DFT results

- langasite-type Ba₃Ga₃Si₂NbO₁₄, germanium-on-silicon substitution, 1 in every 4 substituted: r2SCAN substitutional energy 3.76 eV
- cubic spinel zinc gallate, carbon-on-zinc substitution, 1 in every 4 substituted: HSE06 (remark: doubtful: it includes the strain energy of another functional's geometry) substitutional energy 6.30 eV
- trigonal In₂Ga₄PAs₅ (#156), lead-on-indium substitution (next to 1 As and 3 P), 1 in every 8 substituted: r2SCAN+rVV10 substitutional energy 1.64 eV
- Ti2Ir2Au (P4/mbm), Co substituting for Ir, 1 in 12: HSE06 (remark: doubtful: it includes the strain energy of another functional's geometry) substitutional energy 1.61 eV
- tetragonal Zr₅Ru (#123), yttrium-on-zirconium substitution (site 3 of 3), 1 in every 20 substituted: HSE06 substitutional energy 0.59 eV
- tetragonal KTlTe₂ (#140), iodine-on-tellurium substitution, 1 in every 16 substituted: r2SCAN (remark: doubtful) substitutional energy -0.73 eV
- hexagonal dinickel germanide (#194), gallium-on-germanium substitution, 1 in every 12 substituted: SCAN (remark: doubtful: it includes the strain energy of another functional's geometry) substitutional energy -0.19 eV
- Tl2TeCl2Br4 (C2/m), In substituting for Tl, 1 in 8: r2SCAN+rVV10 substitutional energy 0.56 eV